Simulation summary

When the reaction Ir(C2H4)2(Cp)* → Ir(cyclo[CCHCHCHCH])(C2H4)2* + H* on Ir(111) precovered with 1.2 (Cp) per nm² (1.61 nm² of surface per periodic cell) is calculated with r2SCAN+rVV10//rev-vdW-DF2 (remark: the same calculation in rev-vdW-DF2 missed its lab check on clean surfaces' barriers), the activation barrier from the adsorbed reactant is 0.17 eV. We ran DD-PBE0 on HSE06 geometries on a nearest-neighbor Hf_Al–V_N pair in wurtzite aluminum nitride (space group P63mc, #186) (charge +1, spin 1/2, about Cs symmetry, nucleus: Al with 4 N at 1.87 to 1.90 Å, 5.34 Å from the atom with the most spin, mean of 2 alike) and found that its quadrupole coupling eQVzz/h of ²⁷Al is 1.83 MHz and its net spin on the atom (in its Voronoi cell) is 0.006 electrons.